Calculated properties

| compound | symmetry | case | method | result |
|---|---|---|---|---|
| BaLaGaO4 | No. 107 | +3% uniaxial strain parallel to [001] | PBE | lowest zone-center optical phonon frequency (negative if imaginary) 80.01 1/cm; mean high-frequency relative permittivity 4.734; direction-averaged n(0) 2.176; linear birefringence (e-ray index minus o-ray index) 0.091 |
| BAs | No. 156 | - | rev-vdW-DF2 | lowest zone-center optical phonon frequency (negative if imaginary) 30.14 1/cm |